r²SCAN predicts that BeScAlTiO6 (P212121, #19) has a calculated band gap of 3.85 eV.
HSE gives Au2SbAsTe2 (P21/c) a calculated band gap of 0.58 eV.
HSE gives silver orthoborate (Ag3BO3) (R-3c, #167) a calculated band gap of 2.27 eV.
HSE predicts that MgCdZnAs2 (I41/acd, #142) has a calculated band gap of 1.18 eV.